Computed values

With r2SCAN+rVV10, we obtain for the etch step (*O)SiF3 + ClF3(g) → *OClF2 + SiF4(g) (ClF3 breaking the last Si-O back bond; once the site has reacted with 1 HF) on amorphous SiO2 with 4.1 F per nm² (at the Si that starts bonded to F at 1.56, F at 1.57, F at 1.57 and O at 1.61 Å, whose 1.61 Å bond breaks, 1.45 nm² cell) (remark: one patch of a glass that a learned potential made; one site of one small amorphous model; the surface is metastable, as it has a lower form) a change in outward dipole moment per cell after the reaction step and removal of any gaseous product, relative to the surface before the step of 0.28 e Å.